Simulation summary

BaSr₂O₃ (100) surface (Immm, No. 71), 5.5 Å film
functional: r2SCAN
ionization energy: 2.77 eV

HfIrCuAl (F-43m)
functional: PBEsol
DOS within ~0.2 eV of EF: 0.598 states/eV per atom
average electron speed at the Fermi level: 4.151 10⁵ m/s
GH: 40.88 GPa
E_Hill: 114.3 GPa
elastic constant C11: 216.7 GPa
elastic constant C12: 172.8 GPa

Co₂Cu₂In₂BiSb (Pm, No. 6)
functional: LDA
formation energy from the elements: 0.06 eV/atom

Sc₃Ru₂Co (C2/m, No. 12), Mo_{Ru}, 1 in 8
functional: HSE06
DOS within ~0.4 eV of EF: 0.442 states/eV per atom

W5Mo4 (I4/mmm), (100) surface, 14.1 Å film
functional: r2SCAN
workfunction: 4.02 eV

Co₂PtNi₄ (Imm2, No. 44)
functional: PBEsol
lowest optical phonon frequency at Γ (imaginary shown as negative): 82.67 cm⁻¹

Sr2SbSnP (P21/m), (010) surface, 13.2 Å film
functional: HSE06
surface formation energy: 0.60 J/m2

Ca2RhIn3 (P63/mmc)
functional: LDA
DOS within ~0.4 eV of EF: 0.520 states/eV per atom

Ge-III, Pb_{Ge} (site 1 of 2), 1 in 48
functional: HSE06
theoretical widest band gap in the vicinity of the Fermi level: 0.756 eV
theoretical E_LUMO − E_HOMO: 0.756 eV

Ta₃Nb₅Co₈ (Cm, No. 8)
functional: MACE-MPA-0 (machine-learned potential)
bulk modulus B: 213 GPa

HfPt₇ (100) surface (I4/mmm, No. 139), 9.9 Å film
functional: HSE06
workfunction: 5.09 eV

ScMn₄Al₈ (I4/mmm, No. 139), neutral Al_{Mn}, 26-atom cell
functional: PBEsol
DOS within ~0.4 eV of EF: 0.613 states/eV per atom

CoNi3Cu2, (0001) film, about 12 Å thick, with Pt for the outermost Ni
functional: MS1
workfunction: 5.50 eV

Y₃Sc₂In₃N₈ (Cm, No. 8), Zr_{Sc} (site 2 of 2), 1 in 4
functional: HSE06
remark: doubtful: it includes the strain energy of another functional's geometry
ΔE_sub: 0.46 eV

VCuAl, (001) film, about 8 Å thick, with Ag for the outermost Cu
functional: r2SCAN
DOS within ~0.2 eV of EF: 0.624 states/eV per atom

TaSnS3Se (P3m1), neutral Se vacancy, 24-atom cell
functional: HSE06+D3(BJ)
DOS within ~0.4 eV of EF: 0.122 states/eV per atom